Simulation summary

mBEEF predicts that neutral Ca_i in Ca4MgS5 in #71 (30-atom supercell, elemental reference states) (remark: doubtful: it includes the strain energy of another functional's geometry) has a defect formation energy of 2.92 eV.
GGA-PBEsol gives neutral B_i in Mn in #63 (24-atom supercell, elemental reference states) a defect formation energy of 0.60 eV.
vdW-DF2 predicts that a neutral vanadium antisite on the niobium site in NbVO5 in #5 (28-atom supercell, elemental reference states) has a defect formation energy of 1.96 eV.
r²SCAN+rVV10 gives neutral Vac_Mn in TiV2Mn in #71 (36-atom supercell, elemental reference states) a defect formation energy of 2.37 eV.
GGA-PBEsol predicts that neutral Ti_Ag (site 1 of 2) in TiAu12Ag3 in #123 (32-atom supercell, elemental reference states) has a defect formation energy of -0.59 eV.
GGA-PBEsol gives neutral V_Cr in TaWCr2 in #225 (32-atom supercell, elemental reference states) a defect formation energy of 2.68 eV.
GGA-PBEsol predicts that neutral V_O (6-fold site) in Sr2RuZnO6 in #87 (40-atom supercell, elemental reference states) has a defect formation energy of 1.94 eV.
r2SCAN meta-GGA predicts that neutral V_Ca in CaLa2SbN in #123 (30-atom supercell, elemental reference states) has a defect formation energy of -0.04 eV.
PET-MAD-S 1.6 (machine-learned potential) gives a neutral Y vacancy in Y3PtAl3Si2 in P-62m (27-atom cell, from the pure elements) a defect formation energy of 3.00 eV.
PET-MAD-S 1.6 (machine-learned potential) predicts that neutral H_i in Nb2Mo3 in #123 (supercell size: 40 atoms, chemical potential limit: Mo-rich) has a defect formation energy of -0.25 eV.
r2SCAN meta-GGA predicts that neutral Pt_Zn in LaPt2Zn4 in #136 (28-atom supercell, elemental reference states) has a defect formation energy of -0.52 eV.
DFT-LDA predicts that a neutral Mn-on-S antisite in MnS2O6F2 in P-3 (33-atom cell, from the pure elements) (remark: doubtful: it includes the strain energy of another functional's geometry) has a defect formation energy of 0.06 eV.
r2SCAN meta-GGA gives a neutral Sb vacancy (4-fold site) in Ca2Pd4InSb3 in P-4m2 (30-atom cell, from the pure elements) (remark: doubtful) a defect formation energy of 1.92 eV.
HSE06 hybrid DFT gives neutral V_P (site 1 of 3) in In8P3As5 in #160 (48-atom supercell, elemental reference states) (remark: doubtful: it includes the strain energy of another functional's geometry) a defect formation energy of 2.97 eV.
HSE06 hybrid DFT gives a neutral Cu interstitial in Ag2AuGaF6 in C2/m (30-atom cell, from the pure elements) (remark: doubtful: it includes the strain energy of another functional's geometry) a defect formation energy of 1.34 eV.
PET-OMat-S (machine-learned potential) gives a neutral Ta vacancy in TaSn2S3Se3 in P3m1 (36-atom cell, from the pure elements) (remark: doubtful: it includes the strain energy of another functional's geometry) a defect formation energy of 3.00 eV.